Simulation summary

HfVGa [P4/nmm]; HISS; average DOS within approximately ±0.4 eV of the Fermi level 0.529 states/eV per atom
Mg3Pd6Ag2Au [C2/m], +1.6% (001) biaxial strain, out-of-plane dimension fixed; r²SCAN+rVV10; average DOS within approximately ±0.4 eV of the Fermi level 0.341 states/eV per atom
BaSr3Ni4Si4 [I4mm], (100) plane strained biaxially by +1.5%; r²SCAN; average DOS within approximately ±0.4 eV of the Fermi level 0.658 states/eV per atom; strain energy 2.141 meV/atom; mean in-plane stress (negative in compression) 0.893 GPa
Ge4As7N [R3], with the lattice vectors of Si4As7N; vdW-DF-cx; average DOS within approximately ±0.4 eV of the Fermi level 0.267 states/eV per atom
ScIrCoIn [I-4m2]; r²SCAN; average DOS within approximately ±0.4 eV of the Fermi level 0.411 states/eV per atom; maximum zone-centre phonon frequency ω_max of the modelled cell 274.0 cm-1
Hf2Ru [P4/mmm]; HSE; average DOS within approximately ±0.4 eV of the Fermi level 0.549 states/eV per atom
ZrTiV4Mo6 [C2/m]; HISS; average DOS within approximately ±0.4 eV of the Fermi level 0.776 states/eV per atom; maximum zone-centre phonon frequency ω_max of the modelled cell 297.4 cm-1; mixing energy relative to TiV2Mo3 and ZrV2Mo3 in the Cmmm structure 7.669 meV/atom
Ba3Hf2TiP6 [C2/m]; optB88-vdW; average DOS within approximately ±0.4 eV of the Fermi level 0.253 states/eV per atom; mixing energy relative to BaTiP2 and BaHfP2 in the R-3m structure 5.665 meV/atom
SnPb3Ge2Si2 [C2]; HSE; average DOS within approximately ±0.4 eV of the Fermi level 0.094 states/eV per atom
TiAuAl [Cmcm]; PBEsol+SOC; average DOS within approximately ±0.4 eV of the Fermi level 0.861 states/eV per atom
Ti2Ge2O7 [C2/m], with the lattice vectors of Ti2Si2O7; GGA-PBEsol; average DOS within approximately ±0.4 eV of the Fermi level 0.465 states/eV per atom; spin polarization near the Fermi level 84.20 %; largest on-site spin moment 0.694 μB
SrY2Al9 [R-3m], with the lattice vectors of LaY2Al9; HSE; average DOS within approximately ±0.4 eV of the Fermi level 0.383 states/eV per atom
ZrTi3N2 [Imma], at p = 4 GPa; GGA-PBEsol; average DOS within approximately ±0.4 eV of the Fermi level 0.524 states/eV per atom
MgLa2N2 [Fmmm]; r²SCAN; average DOS within approximately ±0.4 eV of the Fermi level 0.341 states/eV per atom
TaMoNb4W6 [I4/mmm]; r²SCAN; average DOS within approximately ±0.4 eV of the Fermi level 0.569 states/eV per atom; maximum zone-centre phonon frequency ω_max of the modelled cell 256.4 cm-1; mixing energy relative to TaNb2W3 and MoNb2W3 in the P4/mmm structure -0.426 meV/atom
cubic Zr2C; optB88-vdW; average DOS within approximately ±0.4 eV of the Fermi level 0.483 states/eV per atom
SnZr3STe7 [P3m1]; r²SCAN; average DOS within approximately ±0.4 eV of the Fermi level 0.247 states/eV per atom
La2YFe3Si6 [C2/m]; GGA-PBEsol; average DOS within approximately ±0.4 eV of the Fermi level 0.738 states/eV per atom; G_H 58.90 GPa; Hill-averaged Young's modulus 153.4 GPa; maximum zone-centre phonon frequency ω_max of the modelled cell 387.8 cm-1; mixing energy relative to LaFeSi2 and YFeSi2 in the R-3m structure 12.20 meV/atom; ν (Hill average) 0.302
Mg4RhNi [I422]; HSE; average DOS within approximately ±0.4 eV of the Fermi level 0.328 states/eV per atom
Ca2La4Sn2CN [I4/mmm]; LDA (VWN); average DOS within approximately ±0.4 eV of the Fermi level 0.364 states/eV per atom
Y3LuB4 [Cm]; GGA-PBEsol; average DOS within approximately ±0.4 eV of the Fermi level 0.637 states/eV per atom
TiMo3S2Se6 [P3m1]; DFT-LDA; average DOS within approximately ±0.4 eV of the Fermi level 0.162 states/eV per atom
InRuIrSn [Imm2]; r²SCAN+SOC; average DOS within approximately ±0.4 eV of the Fermi level 0.545 states/eV per atom
Sn3Si2Ge2C3 [Cm]; GGA-PBEsol; average DOS within approximately ±0.4 eV of the Fermi level 0.193 states/eV per atom; maximum zone-centre phonon frequency ω_max of the modelled cell 735.3 cm-1
Y3PdAg2 [P4/mmm]; r²SCAN+SOC; average DOS within approximately ±0.4 eV of the Fermi level 0.668 states/eV per atom
W8AlB3 [P422]; LAK; average DOS within approximately ±0.4 eV of the Fermi level 0.497 states/eV per atom
In4BiN3 [P-43m]; GGA-PBEsol; average DOS within approximately ±0.4 eV of the Fermi level 0.466 states/eV per atom; G_H 15.07 GPa; Hill-averaged Young's modulus 42.79 GPa; maximum zone-centre phonon frequency ω_max of the modelled cell 404.1 cm-1; mixing energy relative to InN and InBi in the F-43m structure 370.6 meV/atom; ν (Hill average) 0.420
Fe4Al3GaGe4 [I4mm]; GGA-PBEsol; average DOS within approximately ±0.4 eV of the Fermi level 0.645 states/eV per atom; G_H 81.28 GPa; Hill-averaged Young's modulus 205.1 GPa; maximum zone-centre phonon frequency ω_max of the modelled cell 363.0 cm-1; mixing energy relative to FeAlGe and FeGaGe in the P4/nmm structure -0.114 meV/atom; ν (Hill average) 0.262
Cr2IrRh [P4/mmm]; MS-PBEl; average DOS within approximately ±0.4 eV of the Fermi level 0.925 states/eV per atom
Ca2Hf3ZrIr4 [C222]; DFT-LDA; average DOS within approximately ±0.4 eV of the Fermi level 0.621 states/eV per atom
1T-VSe2 [P-3m1]; HSE; average DOS within approximately ±0.4 eV of the Fermi level 0.346 states/eV per atom; spin polarization near the Fermi level 83.48 %; largest on-site spin moment 1.320 μB
GaAlBNAs2 [Cm]; WC; average DOS within approximately ±0.4 eV of the Fermi level 0.075 states/eV per atom